Simulation summary

## hydroxylated α-Al₂O₃(0001) slab carrying 15.3 bridging OH groups per square nanometer of surface, Si atom (in Cl2HSi; bonded to H and 2 Cl, and to O of the surface) of the adsorbed product of the step O-H* + SiHCl3 → O-SiHCl2* + HCl, at a coverage of 0.73/nm²
PBEsol ΔSCF on r2SCAN+rVV10 geometries results
remark: its lab check passed, but had no case like this; the product may have lower forms
Si 2p3/2 BE (vs. E_vac of the adsorbate-free surface, one-point calibration to experiment): 106.59 eV

## pristine C54 TiSi₂(001), surface Si atom (bonded to 2 Si and 2 Ti, and to N of the adsorbate; 0.2 Å above the adsorbate-free surface's top heavy atom) beside intact adsorbed N2, at a coverage of 0.64/nm²
RPBE ΔSCF on r2SCAN+rVV10 geometries results
remark: its lab check passed, but had no case like this; the thin slab distorts; the surface is metastable, as it has a lower form; a bond of the surface opens
Si 2p3/2 XPS peak position on a Fermi-referenced binding-energy scale calibrated with one measured line: 99.61 eV
Si 2p3/2 binding energy shift relative to the substrate peak: 0.53 eV

## (2×1)-reconstructed Si(100) surface with each dimer atom capped by one F, surface Si atom (bonded to F and 2 Si, and to C of the adsorbate; 1.4 Å below the adsorbate-free surface's top heavy atom) beside reacted CoCp(CO)2 (inserted into a surface Si-Si bond), at a coverage of 0.85/nm²
PBEsol ΔSCF on r2SCAN+rVV10 geometries results
remark: its lab check passed, but had no case like this; other products may be lower
Si 2p3/2 BE (vs. E_vac of the adsorbate-free surface, one-point calibration to experiment): 106.60 eV
Si 2p3/2 binding energy shift relative to the substrate peak: 0.97 eV

## clean Cu(111), Si atom (bonded to H and 3 C) of intact adsorbed SiHMe3, at a coverage of 1.14/nm²
PBEsol ΔSCF on r2SCAN+rVV10 geometries results
remark: its lab check passed, but had no case like this
Si 2p3/2 XPS peak position on a Fermi-referenced binding-energy scale calibrated with one measured line: 100.19 eV

## α-cristobalite SiO₂(101) with 4.9 Q³ silanols/nm², surface Si atom (bonded to 3 O, and to F of the adsorbate; 1.8 Å below the adsorbate-free surface's top heavy atom) beside reacted GeF4 (split into F3GeHO (with OH from the slab, with no bond to the surface) and F (on Si)), at a coverage of 0.61/nm²
HSE06 ΔSCF on r2SCAN+rVV10 geometries results
remark: its lab check passed, but had no case like this; other products may be lower
Si 2p3/2 BE (vs. E_vac of the adsorbate-free surface, one-point calibration to experiment): 109.18 eV
Si 2p3/2 binding energy shift relative to the substrate peak: 0.49 eV

## amorphous Si₃N₄ with NH₂ and NH surface densities of 4.3 and 4.3 nm⁻², respectively, surface Si atom (bonded to 3 N, and to O of the adsorbate; 2.3 Å below the adsorbate-free surface's top heavy atom) beside reacted benzaldehyde (inserted into a surface Si-N bond), at a coverage of 0.86/nm²
HSE06 ΔSCF on r2SCAN+rVV10 geometries results
remark: its lab check passed, but had no case like this; one small patch, and a learned potential made the glass; the surface is metastable, as it has a lower form; other products may be lower
Si 2p3/2 BE (vs. E_vac of the adsorbate-free surface, one-point calibration to experiment): 105.49 eV
Si 2p3/2 binding energy shift relative to the substrate peak: 0.22 eV

## Si0.5Ge0.5(100), with OH on each dimer's Si and H on its Ge, on alternate sides of the row, surface Si atom (bonded to 2 Si and Ge, and to O of the adsorbate; 2.8 Å below the adsorbate-free surface's top heavy atom) beside reacted O2 (inserted into a surface Si-Si bond), coverage 0.82 per nm²
PBEsol ΔSCF on r2SCAN+rVV10 geometries results
remark: one random arrangement of the alloy; other products may be lower
Si 2p3/2 BE (vs. E_vac of the adsorbate-free surface, one-point calibration to experiment): 104.45 eV
Si 2p3/2 binding energy shift relative to the substrate peak: 0.69 eV

## (0001) face of SiC (4H polytype) in which every outermost silicon atom carries one hydrogen atom, surface Si atom (bonded to 3 C, and to Hf of the adsorbate; 0.2 Å above the adsorbate-free surface's top heavy atom) beside the adsorbed product of the step Si-H* + Hf(NMe2)4 → Si-Hf(NMe2)3* + HNMe2, at a coverage of 1.02/nm²
HSE06 ΔSCF on r2SCAN+rVV10 geometries results
remark: its lab check passed, but had no case like this; the product may have lower forms
Si 2p3/2 BE (vs. E_vac of the adsorbate-free surface, one-point calibration to experiment): 104.84 eV
Si 2p3/2 binding energy shift relative to the substrate peak: -0.81 eV

## bare Co(0001), Si atom (in H5NSi3; bonded to 2 H and N, and to 3 Co of the surface; one of 2 alike) of reacted trisilylamine (split into H8NSi3 (on Co) and H (on Co)), coverage 1.19 per nm²
PBEsol ΔSCF on r2SCAN+rVV10 geometries results
remark: its lab check passed, but had no case like this; other products may be lower
Si 2p3/2 XPS peak position on a Fermi-referenced binding-energy scale calibrated with one measured line: 100.09 eV

## OH/H₂O-terminated GaN(0001) (3:1, one adsorbate on each top Ga atom), Si atom (in C3H9Si; bonded to 3 C, and to O of the surface) of the adsorbed product of the step O-H* + SiMe3(NMe2) → O-SiMe3* + HNMe2, at a coverage of 0.95/nm²
PBEsol ΔSCF on r2SCAN+rVV10 geometries results
remark: its lab check passed, but had no case like this; the slab has an unscreened polarization field; the surface is metastable, as it has a lower form; the slab's own field lowers the top's lines by roughly 0.2 eV against the substrate's; the product may have lower forms
Si 2p3/2 BE (vs. E_vac of the adsorbate-free surface, one-point calibration to experiment): 105.23 eV

## gaseous tetraethoxysilane (Si(OEt)4), Si atom (bonded to 4 O), molecule in vacuo
HSE06 ΔSCF on r2SCAN+rVV10 geometries results
Si 2p3/2 XPS binding energy on the vacuum scale with single-line experimental calibration: 107.55 eV
Si 2p3/2 binding energy shift relative to Si bonded to 4 H in gas-phase SiH₄: 0.45 eV

## clean (110) surface of RuAl, Si atom (bonded to 2 Cl, and to 2 Ru of the surface) of intact adsorbed SiCl2, at a coverage of 1.00/nm²
PBEsol ΔSCF on r2SCAN+rVV10 geometries results
remark: its lab check passed, but had no case like this; at best metastable, as a reacted form is lower
Si 2p3/2 XPS peak position on a Fermi-referenced binding-energy scale calibrated with one measured line: 100.14 eV

## CoSi₂(111) (bare, Si-Co-Si termination), surface Si atom (bonded to 3 Co, and to S of the adsorbate; 0.2 Å above the adsorbate-free surface's top heavy atom) beside adsorbed atomic S, at a coverage of 0.91/nm²
PBEsol ΔSCF on r2SCAN+rVV10 geometries results
remark: its lab check passed, but had no case like this; a bond of the surface opens
Si 2p3/2 XPS peak position on a Fermi-referenced binding-energy scale calibrated with one measured line: 99.48 eV
Si 2p3/2 binding energy shift relative to the substrate peak: -0.10 eV

## pristine NiSi(010) in the Pnma setting with b as the smallest lattice parameter, surface Si atom (bonded to 4 Ni and Si, and to C of the adsorbate; level with the adsorbate-free surface's top heavy atom) beside intact adsorbed Mo(CO)6, at a coverage of 0.89/nm²
PBEsol ΔSCF on r2SCAN+rVV10 geometries results
remark: its lab check passed, but had no case like this; the thin slab distorts; the surface is metastable, as it has a lower form; at best metastable, as a reacted form is lower; a bond of the surface opens
Si 2p3/2 XPS peak position on a Fermi-referenced binding-energy scale calibrated with one measured line: 99.44 eV
Si 2p3/2 binding energy shift relative to the substrate peak: -0.33 eV

## clean Al(111), Si atom (in C2H6Si; bonded to 2 C, and to 2 Al of the surface) of the adsorbed product of the step SiMe3* → SiMe2* + Me* (earlier: SiMe3(NMe2) dissociates at its bond to NMe2), at a coverage of 0.91/nm²
RPBE ΔSCF on r2SCAN+rVV10 geometries results
remark: its lab check passed, but had no case like this; the product may have lower forms
Si 2p3/2 XPS peak position on a Fermi-referenced binding-energy scale calibrated with one measured line: 99.18 eV

## amorphous InGaZnO4 with 6.9 OH per nm², Si atom (in a molecule with no bond to the surface; bonded to N and 3 C; one of 2 alike) of intact adsorbed SiMe3(NHSiMe3), coverage 0.86 per nm²
r2SCAN ΔSCF on r2SCAN+rVV10 geometries results
remark: its lab check passed, but had no case like this; one small patch, and a learned potential made the glass; the surface is metastable, as it has a lower form
Si 2p3/2 BE (vs. E_vac of the adsorbate-free surface, one-point calibration to experiment): 105.45 eV

## hydroxylated (-111) surface of monoclinic HfO₂ with 2.3 terminal and 2.3 bridging OH groups per nm², Si atom (in ClSi; bonded to Cl, and to 2 O of the surface) of reacted SiCl2 (split into ClSi (on Hf and O) and Cl (on Hf)), at a coverage of 0.76/nm²
PBEsol ΔSCF on r2SCAN+rVV10 geometries results
remark: its lab check passed, but had no case like this; other products may be lower
Si 2p3/2 BE (vs. E_vac of the adsorbate-free surface, one-point calibration to experiment): 106.61 eV

## clean Ir(111), Si atom (in CH3Cl2Si; bonded to C and 2 Cl, and to Ir of the surface) of reacted SiMeCl3 (split into CH3Cl2Si (on Ir) and Cl (on Ir)), at a coverage of 0.98/nm²
RPBE ΔSCF on r2SCAN+rVV10 geometries results
remark: its lab check passed, but had no case like this; other products may be lower
Si 2p3/2 XPS peak position on a Fermi-referenced binding-energy scale calibrated with one measured line: 100.69 eV

## clean Mo(110), Si atom (in C5H15N2Si; bonded to 2 N and C, and to 2 Mo of the surface) of reacted SiMe2(NMe2)2 (split into C5H15N2Si (on Mo) and CH3 (on Mo)), at a coverage of 0.89/nm²
PBEsol ΔSCF on r2SCAN+rVV10 geometries results
remark: its lab check passed, but had no case like this; other products may be lower
Si 2p3/2 XPS peak position on a Fermi-referenced binding-energy scale calibrated with one measured line: 100.32 eV

## distorted, bare (100) slab of cubic TaN, Si atom (in SiH2; bonded to 2 H, and to N and 2 Ta of the surface) of reacted trisilylamine (split into SiH2 (on N and Ta), 3 × H (on Ta) and H4NSi2 (on N and Ta)), at a coverage of 0.65/nm²
RPBE ΔSCF on r2SCAN+rVV10 geometries results
remark: its lab check passed, but had no case like this; the thin slab distorts; the surface is metastable, as it has a lower form; the slab is probably too thin, so it may be 0.4 eV off; other products may be lower
Si 2p3/2 XPS peak position on a Fermi-referenced binding-energy scale calibrated with one measured line: 100.32 eV

## gaseous silicon tetrafluoride (SiF4), Si atom (bonded to 4 F), isolated molecule
RPBE ΔSCF on r2SCAN+rVV10 geometries results
Si 2p3/2 XPS binding energy on the vacuum scale with single-line experimental calibration: 111.54 eV
Si 2p3/2 binding energy shift relative to Si bonded to 4 H in gas-phase SiH₄: 4.44 eV

## gaseous disilazane, Si atom (bonded to 3 H and N; one of 2 alike), isolated molecule
HSE06 ΔSCF on r2SCAN+rVV10 geometries results
Si 2p3/2 XPS binding energy on the vacuum scale with single-line experimental calibration: 107.09 eV
Si 2p3/2 binding energy shift relative to Si bonded to 4 H in gas-phase SiH₄: -0.01 eV